Crystal & Space group & Theory & Result \\
\hline
C8H15N5O8 & P-1 & r2SCAN+rVV10 & shortest H–N bond length 1.01 Å; shortest H–O bond length 1.05 Å; shortest C–H bond length 1.09 Å; shortest C–O bond length 1.22 Å \\
orthorhombic BaNi$_{2}$Ga$_{2}$ intermetallic & Fddd & r²SCAN & shortest Ni–Ga bond length 2.37 Å; shortest Ba–Ni bond length 3.43 Å \\
orthorhombic Mg$_{2}$In$_{3}$Sn intermetallic & Fmmm & r²SCAN & smallest indium–indium separation d$_{min}$ 3.05 Å; shortest Mg–Sn bond length 3.08 Å; shortest Mg–In bond length 3.10 Å \\
rhombohedral Rb$_{2}$SmInI$_{6}$ (rubidium samarium indium iodide) & R3 & r2SCAN+rVV10 & shortest Sm–I bond length 3.07 Å; shortest In–I bond length 3.34 Å; shortest Rb–I bond length 3.62 Å \\
cubic La$_{6}$Zn$_{23}$ intermetallic & Fm-3m & r²SCAN & smallest zinc–zinc separation d$_{min}$ 2.66 Å; shortest La–Zn bond length 3.10 Å \\
rhombohedral SrMg$_{2}$Ga$_{4}$Al intermetallic & R-3m & r²SCAN & shortest Ga–Al bond length 2.62 Å; shortest Mg–Ga bond length 2.80 Å; shortest Sr–Ga bond length 3.32 Å \\
monoclinic TiV$_{2}$Te$_{6}$ (titanium vanadium telluride) & C2/m & r2SCAN+rVV10 & shortest V–Te bond length 2.70 Å; shortest Ti–Te bond length 2.74 Å \\
tetragonal ZrNi$_{2}$Ir intermetallic & P4/mmm & r²SCAN & smallest nickel–nickel separation d$_{min}$ 2.69 Å; shortest Zr–Ir bond length 2.69 Å \\
FrCuAm2S4 & Cmcm & r2SCAN+rVV10 & shortest Cu–S bond length 2.31 Å; shortest Am–S bond length 2.76 Å; shortest Fr–S bond length 3.42 Å \\
CoRh4Pt & P4/mmm & r²SCAN & shortest Co–Rh bond length 2.59 Å; smallest rhodium–rhodium separation d$_{min}$ 2.69 Å; smallest platinum–platinum separation d$_{min}$ 2.70 Å \\
monoclinic Cr$_{2}$Pd$_{4}$Cu$_{3}$ intermetallic & C2/m & r²SCAN & smallest copper–copper separation d$_{min}$ 2.58 Å; shortest Pd–Cu bond length 2.61 Å; shortest Cr–Cu bond length 2.65 Å; shortest Cr–Pd bond length 2.65 Å \\
hexagonal Ta$_{6}$FeSn$_{2}$ intermetallic & P-62m & r²SCAN & shortest Ta–Fe bond length 2.47 Å; shortest Ta–Sn bond length 2.86 Å \\
cubic BaCaZrSnO$_{6}$ & F-43m & r²SCAN & shortest Sn–O bond length 2.04 Å; shortest Zr–O bond length 2.07 Å; shortest Ba–O bond length 2.91 Å; shortest Ca–O bond length 2.91 Å \\
monoclinic K$_{2}$AgGeBr$_{6}$ & P2$_{1}$/c & r2SCAN+rVV10 & shortest Ge–Br bond length 2.64 Å; shortest Ag–Br bond length 2.74 Å; shortest K–Br bond length 3.31 Å \\
LiLaZn2H8 & P-3 & r²SCAN & shortest Zn–H bond length 1.60 Å; shortest Li–H bond length 1.92 Å; shortest La–H bond length 2.45 Å \\
rhombohedral SrRh$_{3}$Si$_{7}$ (strontium rhodium silicide) & R-3c & r²SCAN & shortest Rh–Si bond length 2.44 Å; shortest Sr–Rh bond length 3.10 Å \\
tetragonal CaRh$_{2}$PdB (calcium rhodium palladium boride) & P4/mmm & r²SCAN & shortest Rh–B bond length 2.09 Å; shortest Pd–B bond length 2.12 Å; shortest Ca–Pd bond length 2.95 Å \\
triclinic C$_{26}$H$_{28}$CoF$_{2}$N$_{4}$O$_{10}$ & P-1 & r2SCAN+rVV10 & shortest H–O bond length 0.98 Å; shortest N–H bond length 1.01 Å; shortest H–C bond length 1.08 Å; shortest C–O bond length 1.24 Å; shortest N–C bond length 1.34 Å; shortest C–F bond length 1.35 Å \\
Zr6AuZn5 & Immm & r²SCAN & shortest Zr–Zn bond length 2.87 Å; shortest Zr–Au bond length 2.92 Å \\
BaZrZn4 & P6/mmm & r²SCAN & smallest zinc–zinc separation d$_{min}$ 2.54 Å; shortest Zr–Zn bond length 2.90 Å; shortest Ba–Zn bond length 3.62 Å \\
tetragonal Pd$_{4}$B (palladium boride) & I4$_{1}$/amd & r²SCAN & shortest Pd–B bond length 2.02 Å \\
tetragonal Ti$_{2}$CuGa intermetallic & P4/mmm & r²SCAN & shortest Ti–Cu bond length 2.75 Å; shortest Ti–Ga bond length 2.75 Å \\
Ba4AuSb2 & R-3m & r2SCAN+rVV10 & shortest Ba–Au bond length 3.46 Å; shortest Ba–Sb bond length 3.49 Å \\
monoclinic MgPu$_{2}$I$_{6}$ (magnesium plutonium iodide) & C2/m & r2SCAN+rVV10 & shortest Mg–I bond length 2.93 Å; shortest Pu–I bond length 3.14 Å \\